Computed values

We ran r2SCAN on the (110) surface of NbNi4P16 in C2/c (ending in NiP2 over 2 P) and found that its directionally averaged tensile surface stress is 1.0 N/m.
When CaSb2F8 (110) in No. 12 (F-terminated, with F and Sb beneath) is calculated with r2SCAN+rVV10, the displacement of surface fluorine atoms away from the middle of the slab is -0.21 angstrom.
We ran r2SCAN with HSE06 band edges on a N dopant on a S site in SnCuEr3S7 in No. 173 (2b site (1/3, 2/3, 0.82)) (remark: further charges may be stable; 4f levels left out) and found that its transition level ε(0/−) measured from the VBM is 0.82 eV and its transition level ε(0/−) measured down from the CBM is 1.66 eV.
We ran CCSD(T) embedded in RPA+ on Br interstitial migration in zinc-blende ZnTe (1- charge state) (remark: this method missed its lab check) and found that its migration energy Em for 3D transport is 0.85 eV.
When Mg2Li2P3O9N in No. 198 is calculated with r2SCAN, the calculated band gap is 6.3 eV.
When antisite S on the Se sublattice in ordered ZnSe0.75S0.25 in No. 160 (3a site (0, 0, 0.81), most favorable growth conditions for the defect) is calculated with r2SCAN with HSE06 band edges, the formation energy E_f of the defect with charge 0 for a Fermi level at the top of the valence band is 0.07 eV.
We ran r2SCAN+rVV10 on a self-trapped hole in W2SeS3 in Pm (remark: no self-trapped carrier was found) and found that its polaron binding energy is 0.00 eV.
When the complex formed by interstitial C and interstitial O in diamond cubic silicon is calculated with HSE06, the association energy (positive = bound) for C(i)⁺ + O(i)⁰ → (C(i)–O(i))⁺ is 1.61 eV and the association energy (positive = bound) for C(i)⁰ + O(i)⁰ → (C(i)–O(i))⁰ is 1.55 eV.
We ran r2SCAN on the (110) surface of LaAgW2O8 in C2/m (ending in O over O and LaAgO2) and found that its E_surf is 0.5 J/m2.
When strontium oxychloride (10-10) in No. 186 (Cl-terminated, with 2 Cl beneath, from the bulk band edges) is calculated with r2SCAN+rVV10, the ionization energy is 6.7 eV.
When a Ho dopant on a Te site in α-tellurium dioxide is calculated with r2SCAN with HSE06 band edges, the N_unpaired (excluding 4f, q = +2) is 1, the N_unpaired (excluding 4f, q = +1) is 0.00 and the N_unpaired (excluding 4f, q = -1) is 0.00.
When a Dy dopant on a Pb site in lead fluoride sulfate in No. 15 is calculated with DD-RSH-CAM (remark: 4f levels left out), the transition level ε(+/−) measured from the VBM is 4.89 eV and the transition level ε(+/−) measured down from the CBM is 1.62 eV.
When Al on Hf's site next to Sc on Hf's site in HfO2 in Pca21 is calculated with HSE06 (remark: the host may rearrange around Al_Hf–Sc_Hf(0); shallow levels aren't counted), the upper limit of the stable charge-state range is 0 e.
We ran HSE06 on Al4CON2 (101) in No. 121 (terminated by a half layer of O, with Al beneath, from the bulk band edges) and found that its ionization energy is 5.8 eV.
We ran r2SCAN with HSE06 band edges on a F dopant on an O site in barium dititanate in No. 62 (4c position, (x, y, z) = (0.1, 0.25, 0.92), growth chemical potentials minimizing the defect's E_form) (remark: further charges may be stable) and found that its formation energy E_f of the defect with charge +1 for a Fermi level at the top of the valence band is -3.45 eV and its formation energy E_f of the defect with charge 0 for a Fermi level at the top of the valence band is 0.38 eV.
When a randomly mixed alloy of Ba1.3Sr0.7CuO3 in No. 71 is calculated with r2SCAN, the mean nearest-neighbor Ba–O bond distance is 2.73 angstrom and the mean nearest-neighbor Sr–O bond distance is 2.65 angstrom.
When a neutral O monovacancy in Sn2CaO5 in No. 2 (Wyckoff 2i, x = 0.3, y = 0.37, z = 0.65, oxygen-rich growth) is calculated with r2SCAN, the formation energy of the unrelaxed defect is 4.30 eV and the change in total magnetic moment is 0.0 μB.
When a neutral S monovacancy in AlCoNd3S7 in No. 173 (Wyckoff 6c, x = 0.1, y = 0.57, z = 0.28, sulfur-rich) is calculated with r2SCAN, the formation energy of the unrelaxed defect is 3.63 eV and the change in the non-4f part of the net moment is 0.0 μB.
We ran r2SCAN with HSE06 band edges on a Li dopant on a Mg site in magnesium orthosilicate in No. 227 (optimal growth conditions for forming the defect) (remark: further charges may be stable) and found that its ΔHf (EF = E_VBM + Eg/2) is -0.09 eV.
When a Sr dopant on an Ag site in AuAg3SeS in No. 199 (12b position, fractional coordinates 0.86, 0, 0.25) is calculated with r2SCAN with HSE06 band edges, the transition level ε(+/0) measured from the VBM is 1.00 eV and the transition level ε(+/0) measured down from the CBM is 0.01 eV.
We ran HSE06 on the complex formed by a C dopant on a N site and a Ge dopant on a Ga site in wurtzite gallium(III) nitride and found that its association energy (positive = bound) for Fermi energy at mid-gap is 0.98 eV, its association energy (positive = bound) for Fermi energy at the conduction band edge is 0.98 eV and its association energy (positive = bound) for neutral defects is 3.39 eV.
When stibnite antimony sulfide (201) (S-terminated, with 2 Sb beneath) is calculated with r2SCAN+rVV10, the unoccupied surface-state position below the conduction band edge is 0.15 eV and the directionally averaged tensile surface stress is 0.2 N/m.
We ran r2SCAN+rVV10 on the (100) surface of ThBi in Pm-3m (ending in half a plane of Bi over Th) and found that its E_surf is 1.2 J/m2.
When antisite Zr on the La sublattice in Zr3La4O12 in No. 1 (Wyckoff position 1a (0.56, 0.09, 0.26)) is calculated with HSE06, the transition level ε(+/0) measured from the VBM is 4.88 eV, the transition level ε(+/0) measured down from the CBM is 0.59 eV, the transition level ε(0/−) measured from the VBM is 4.92 eV and the transition level ε(0/−) measured down from the CBM is 0.56 eV.